Calculated properties

Within r²SCAN, Al substituting for Si at the (101) twin boundary in C54 TiSi2 (most stable site, one solute atom per 0.80 nm², with a the shortest axis and c the longest) is found to have a closest Al-Si separation at the solute atom of 2.57 Å, a closest Al-Ti separation at the solute atom of 2.62 Å, a Bader partial charge of the Al impurity atom of 1.09 e and a site volume of the Al solute from Voronoi tessellation of 14.0 Å^3.